DFT results

Calculations on Ba on Hf's site next to Ti on Hf's site in monoclinic HfO2 (P21/c) (charge -3, spin 1/2, about C1 symmetry, nucleus: Hf with 7 O at 2.01 to 2.26 Å, 3.84 Å from the atom with the most spin) with DD-PBE0 on HSE06 geometries yield a Voronoi spin population of the atom of 0.005 electrons.